DFT-r2SCAN predicts that Sr3Au2In9 [Immm] has a Drude plasma frequency of 3.87 eV, an rms electron group velocity at E$_{F}$ of 6.77 ×10⁵ m/s, an electrical resistivity times electron MFP of 23.4 ×10⁻¹⁶ Ω m², a minimum plasma frequency of 3.54 eV, a largest principal plasma frequency of 4.31 eV and a ρ × λ (best axis) of 19.3 ×10⁻¹⁶ Ω m².
DFT-r2SCAN predicts that LaPd$_{2}$Bi [Pmmn] has a Drude plasma frequency of 2.89 eV, an rms electron group velocity at E$_{F}$ of 6.14 ×10⁵ m/s, an electrical resistivity times electron MFP of 38.4 ×10⁻¹⁶ Ω m², a minimum plasma frequency of 1.90 eV, a largest principal plasma frequency of 3.38 eV and a ρ × λ (best axis) of 28.3 ×10⁻¹⁶ Ω m².
DFT-r2SCAN predicts that Ag$_{4}$Se [I4/m] has a Drude plasma frequency of 3.30 eV, an rms electron group velocity at E$_{F}$ of 7.92 ×10⁵ m/s, an electrical resistivity times electron MFP of 36.7 ×10⁻¹⁶ Ω m², a minimum plasma frequency of 2.70 eV, a largest principal plasma frequency of 3.56 eV and a ρ × λ (best axis) of 31.4 ×10⁻¹⁶ Ω m².
r2SCAN+rVV10 predicts that NiPdTe$_{6}$ [R$\bar{3}$] has a Drude plasma frequency of 4.18 eV, an rms electron group velocity at E$_{F}$ of 6.36 ×10⁵ m/s, an electrical resistivity times electron MFP of 19.0 ×10⁻¹⁶ Ω m², a minimum plasma frequency of 3.75 eV, a largest principal plasma frequency of 4.93 eV and a ρ × λ (best axis) of 14.6 ×10⁻¹⁶ Ω m².
DFT-r2SCAN gives La$_{2}$PtO$_{4}$ [I4/mmm] a Drude plasma frequency of 1.80 eV, an rms electron group velocity at E$_{F}$ of 3.17 ×10⁵ m/s, an electrical resistivity times electron MFP of 66.8 ×10⁻¹⁶ Ω m², a minimum plasma frequency of 0.03 eV, a largest principal plasma frequency of 2.21 eV and a ρ × λ (best axis) of 44.5 ×10⁻¹⁶ Ω m².
DFT-r2SCAN gives BaSn3 [R-3m] a Drude plasma frequency of 3.19 eV, an rms electron group velocity at E$_{F}$ of 5.12 ×10⁵ m/s, an electrical resistivity times electron MFP of 28.0 ×10⁻¹⁶ Ω m², a minimum plasma frequency of 2.65 eV, a largest principal plasma frequency of 4.05 eV and a ρ × λ (best axis) of 20.5 ×10⁻¹⁶ Ω m².
DFT-r2SCAN gives Hf$_{3}$TcRu$_{2}$ [P4/mmm] a Drude plasma frequency of 5.31 eV, an rms electron group velocity at E$_{F}$ of 7.65 ×10⁵ m/s, an electrical resistivity times electron MFP of 14.0 ×10⁻¹⁶ Ω m², a minimum plasma frequency of 4.96 eV, a largest principal plasma frequency of 5.47 eV and a ρ × λ (best axis) of 12.8 ×10⁻¹⁶ Ω m².
DFT-r2SCAN predicts that YRhP [P$\bar{6}$m2] has a Drude plasma frequency of 5.08 eV, an rms electron group velocity at E$_{F}$ of 5.91 ×10⁵ m/s, an electrical resistivity times electron MFP of 12.2 ×10⁻¹⁶ Ω m², a minimum plasma frequency of 2.54 eV, a largest principal plasma frequency of 5.96 eV and a ρ × λ (best axis) of 9.40 ×10⁻¹⁶ Ω m².
DFT-r2SCAN gives SrPdZnGe$_{2}$ [I$\bar{4}$m2] a Drude plasma frequency of 5.19 eV, an rms electron group velocity at E$_{F}$ of 8.16 ×10⁵ m/s, an electrical resistivity times electron MFP of 15.1 ×10⁻¹⁶ Ω m², a minimum plasma frequency of 4.91 eV, a largest principal plasma frequency of 5.71 eV and a ρ × λ (best axis) of 12.8 ×10⁻¹⁶ Ω m².
DFT-r2SCAN gives Mg$_{3}$CrRh$_{4}$ [P4/mmm] a Drude plasma frequency of 4.82 eV, an rms electron group velocity at E$_{F}$ of 5.54 ×10⁵ m/s, an electrical resistivity times electron MFP of 12.2 ×10⁻¹⁶ Ω m², a minimum plasma frequency of 4.76 eV, a largest principal plasma frequency of 4.94 eV and a ρ × λ (best axis) of 11.5 ×10⁻¹⁶ Ω m².
DFT-r2SCAN predicts that Co$_{2}$NiGa$_{8}$ [Cmmm] has a Drude plasma frequency of 3.93 eV, an rms electron group velocity at E$_{F}$ of 4.35 ×10⁵ m/s, an electrical resistivity times electron MFP of 16.1 ×10⁻¹⁶ Ω m², a minimum plasma frequency of 3.09 eV, a largest principal plasma frequency of 4.91 eV and a ρ × λ (best axis) of 11.9 ×10⁻¹⁶ Ω m².
DFT-r2SCAN predicts that MnRuIrAl [F$\bar{4}$3m] has a Drude plasma frequency of 3.84 eV, an rms electron group velocity at E$_{F}$ of 3.91 ×10⁵ m/s and an electrical resistivity times electron MFP of 13.8 ×10⁻¹⁶ Ω m².
DFT-r2SCAN predicts that ScPd$_{4}$Ga$_{3}$ [R$\bar{3}$m] has a Drude plasma frequency of 5.53 eV, an rms electron group velocity at E$_{F}$ of 6.89 ×10⁵ m/s, an electrical resistivity times electron MFP of 11.4 ×10⁻¹⁶ Ω m², a minimum plasma frequency of 4.67 eV, a largest principal plasma frequency of 5.91 eV and a ρ × λ (best axis) of 10.0 ×10⁻¹⁶ Ω m².
DFT-r2SCAN predicts that FeRh$_{3}$Al$_{4}$ [P4/mmm] has a Drude plasma frequency of 3.87 eV, an rms electron group velocity at E$_{F}$ of 7.25 ×10⁵ m/s, an electrical resistivity times electron MFP of 25.7 ×10⁻¹⁶ Ω m², a minimum plasma frequency of 3.82 eV, a largest principal plasma frequency of 3.89 eV and a ρ × λ (best axis) of 24.0 ×10⁻¹⁶ Ω m².
DFT-r2SCAN predicts that Ta$_{14}$NbAl [Cmmm] has a Drude plasma frequency of 4.59 eV, an rms electron group velocity at E$_{F}$ of 3.64 ×10⁵ m/s, an electrical resistivity times electron MFP of 9.20 ×10⁻¹⁶ Ω m², a minimum plasma frequency of 3.62 eV, a largest principal plasma frequency of 5.81 eV and a ρ × λ (best axis) of 5.76 ×10⁻¹⁶ Ω m².
DFT-r2SCAN gives Ti$_{2}$Pd$_{4}$Cu$_{3}$ [C2/m] a Drude plasma frequency of 3.34 eV, an rms electron group velocity at E$_{F}$ of 3.23 ×10⁵ m/s, an electrical resistivity times electron MFP of 15.2 ×10⁻¹⁶ Ω m², a minimum plasma frequency of 2.80 eV, a largest principal plasma frequency of 3.64 eV and a ρ × λ (best axis) of 12.6 ×10⁻¹⁶ Ω m².
DFT-r2SCAN predicts that TiPd6Au2 [Fmmm] has a Drude plasma frequency of 4.85 eV, an rms electron group velocity at E$_{F}$ of 5.76 ×10⁵ m/s, an electrical resistivity times electron MFP of 13.0 ×10⁻¹⁶ Ω m², a minimum plasma frequency of 4.30 eV, a largest principal plasma frequency of 5.22 eV and a ρ × λ (best axis) of 11.4 ×10⁻¹⁶ Ω m².
DFT-r2SCAN gives NiAl5 [I4/mcm] a Drude plasma frequency of 4.37 eV, an rms electron group velocity at E$_{F}$ of 7.06 ×10⁵ m/s, an electrical resistivity times electron MFP of 19.2 ×10⁻¹⁶ Ω m², a minimum plasma frequency of 3.85 eV, a largest principal plasma frequency of 5.25 eV and a ρ × λ (best axis) of 13.7 ×10⁻¹⁶ Ω m².
DFT-r2SCAN predicts that Cr$_{2}$MnIrN [Pmm2] has a Drude plasma frequency of 2.96 eV, an rms electron group velocity at E$_{F}$ of 2.28 ×10⁵ m/s, an electrical resistivity times electron MFP of 15.1 ×10⁻¹⁶ Ω m², a minimum plasma frequency of 1.92 eV, a largest principal plasma frequency of 3.79 eV and a ρ × λ (best axis) of 9.89 ×10⁻¹⁶ Ω m².
DFT-r2SCAN predicts that EuGa [C2/m] has a Drude plasma frequency of 1.69 eV, an rms electron group velocity at E$_{F}$ of 2.00 ×10⁵ m/s, an electrical resistivity times electron MFP of 37.8 ×10⁻¹⁶ Ω m², a minimum plasma frequency of 1.45 eV, a largest principal plasma frequency of 2.06 eV and a ρ × λ (best axis) of 26.5 ×10⁻¹⁶ Ω m².
DFT-r2SCAN gives Y$_{2}$MgPd$_{2}$ [Immm] a Drude plasma frequency of 4.09 eV, an rms electron group velocity at E$_{F}$ of 4.82 ×10⁵ m/s, an electrical resistivity times electron MFP of 15.0 ×10⁻¹⁶ Ω m², a minimum plasma frequency of 3.10 eV, a largest principal plasma frequency of 5.41 eV and a ρ × λ (best axis) of 9.41 ×10⁻¹⁶ Ω m².
r2SCAN+U gives Mn$_{2}$OF$_{3}$ [C2/m] a Drude plasma frequency of 0.33 eV, an rms electron group velocity at E$_{F}$ of 0.81 ×10⁵ m/s, an electrical resistivity times electron MFP of 399 ×10⁻¹⁶ Ω m², a minimum plasma frequency of 0.19 eV, a largest principal plasma frequency of 0.51 eV and a ρ × λ (best axis) of 200 ×10⁻¹⁶ Ω m².
DFT-r2SCAN gives Zr$_{4}$MnFe$_{3}$ [P4/mmm] a Drude plasma frequency of 4.76 eV, an rms electron group velocity at E$_{F}$ of 3.96 ×10⁵ m/s, an electrical resistivity times electron MFP of 9.84 ×10⁻¹⁶ Ω m², a minimum plasma frequency of 4.10 eV, a largest principal plasma frequency of 5.05 eV and a ρ × λ (best axis) of 8.26 ×10⁻¹⁶ Ω m².
DFT-r2SCAN gives antiperovskite Fe3RhN [Pm-3m] a Drude plasma frequency of 3.35 eV, an rms electron group velocity at E$_{F}$ of 2.82 ×10⁵ m/s, an electrical resistivity times electron MFP of 14.2 ×10⁻¹⁶ Ω m² and a transport spin polarization P$_{t}$ of -10 %.
DFT-r2SCAN gives Nb$_{4}$Mo$_{3}$Re [Pmmm] a Drude plasma frequency of 7.32 eV, an rms electron group velocity at E$_{F}$ of 8.20 ×10⁵ m/s, an electrical resistivity times electron MFP of 7.90 ×10⁻¹⁶ Ω m², a minimum plasma frequency of 6.68 eV, a largest principal plasma frequency of 7.77 eV and a ρ × λ (best axis) of 7.02 ×10⁻¹⁶ Ω m².
DFT-r2SCAN gives Ta$_{4}$Nb$_{3}$Cr [P4/mmm] a Drude plasma frequency of 6.48 eV, an rms electron group velocity at E$_{F}$ of 4.84 ×10⁵ m/s, an electrical resistivity times electron MFP of 6.00 ×10⁻¹⁶ Ω m², a minimum plasma frequency of 3.96 eV, a largest principal plasma frequency of 7.42 eV and a ρ × λ (best axis) of 4.56 ×10⁻¹⁶ Ω m².
DFT-r2SCAN predicts that SrRhGe [P2$_{1}$3] has a Drude plasma frequency of 3.54 eV, an rms electron group velocity at E$_{F}$ of 3.77 ×10⁵ m/s and an electrical resistivity times electron MFP of 16.1 ×10⁻¹⁶ Ω m².
DFT-r2SCAN gives Sc6AlSb2 [P-62m] a Drude plasma frequency of 1.70 eV, an rms electron group velocity at E$_{F}$ of 1.99 ×10⁵ m/s, an electrical resistivity times electron MFP of 38.3 ×10⁻¹⁶ Ω m², a minimum plasma frequency of 1.45 eV, a largest principal plasma frequency of 2.11 eV and a ρ × λ (best axis) of 25.8 ×10⁻¹⁶ Ω m².
DFT-r2SCAN predicts that Sr$_{2}$Au$_{3}$In$_{4}$Ga [P$\bar{4}$m2] has a Drude plasma frequency of 5.16 eV, an rms electron group velocity at E$_{F}$ of 7.87 ×10⁵ m/s, an electrical resistivity times electron MFP of 15.1 ×10⁻¹⁶ Ω m², a minimum plasma frequency of 3.90 eV, a largest principal plasma frequency of 5.68 eV and a ρ × λ (best axis) of 12.2 ×10⁻¹⁶ Ω m².
DFT-r2SCAN gives Sr$_{6}$Ag$_{2}$Ga [Fmmm] a Drude plasma frequency of 2.54 eV, an rms electron group velocity at E$_{F}$ of 3.76 ×10⁵ m/s, an electrical resistivity times electron MFP of 31.7 ×10⁻¹⁶ Ω m², a minimum plasma frequency of 1.92 eV, a largest principal plasma frequency of 3.42 eV and a ρ × λ (best axis) of 19.7 ×10⁻¹⁶ Ω m².
DFT-r2SCAN predicts that Pd$_{8}$In$_{2}$As [P4/mmm] has a Drude plasma frequency of 3.91 eV, an rms electron group velocity at E$_{F}$ of 6.09 ×10⁵ m/s, an electrical resistivity times electron MFP of 21.5 ×10⁻¹⁶ Ω m², a minimum plasma frequency of 3.41 eV, a largest principal plasma frequency of 4.13 eV and a ρ × λ (best axis) of 19.6 ×10⁻¹⁶ Ω m².
DFT-r2SCAN gives Hf$_{6}$IrN [P$\bar{1}$] a Drude plasma frequency of 2.50 eV, an rms electron group velocity at E$_{F}$ of 3.10 ×10⁵ m/s, an electrical resistivity times electron MFP of 26.3 ×10⁻¹⁶ Ω m², a minimum plasma frequency of 1.97 eV, a largest principal plasma frequency of 2.95 eV and a ρ × λ (best axis) of 20.5 ×10⁻¹⁶ Ω m².